When CuBr3 (C2/m) is calculated with r²SCAN+D3(BJ), the N(E) within ~0.2 eV of E_F is 1.312 states/eV per atom. When ZnAuRuZr (I-4m2) is calculated with SCAN, the N(E) within ~0.2 eV of E_F is 0.357 states/eV per atom and the average electron speed at the Fermi level is 6.390 10⁵ m/s. When AuAg3 (I4/mmm) (-3% biaxial strain in the (001) plane, other dimensions held) is calculated with DFT-LDA, the N(E) within ~0.2 eV of E_F is 0.255 states/eV per atom and the average electron speed at the Fermi level is 13.02 10⁵ m/s. We ran DFT (r2SCAN) on CuCdMg2S4 (R3m) and found that its N(E) within ~0.2 eV of E_F is 0.597 states/eV per atom. We ran SCAN on LaNiCuSi (P-6m2) (on the lattice of SrNiCuSi) and found that its N(E) within ~0.2 eV of E_F is 0.715 states/eV per atom. We ran r²SCAN+SOC on Cu3CrAs2 (P-4m2) and found that its N(E) within ~0.2 eV of E_F is 0.460 states/eV per atom, its largest local magnetic moment (spin contribution) is 2.856 Bohr magnetons and its maximum magnitude of the site-projected orbital moment is 0.028 Bohr magnetons. We ran SOGGA on MnCo2Al3 (P4/mmm) and found that its N(E) within ~0.2 eV of E_F is 0.503 states/eV per atom, its spin polarisation in the vicinity of the Fermi level is -18.94 % and its largest local magnetic moment (spin contribution) is 1.951 Bohr magnetons. We ran DFT (r2SCAN) on InAu4Sr (F-43m) and found that its N(E) within ~0.2 eV of E_F is 0.549 states/eV per atom, its isotropically averaged Drude plasma energy is 4.926 eV and its orientationally averaged ρλ figure of merit is 12.81 10⁻¹⁶ Ω m².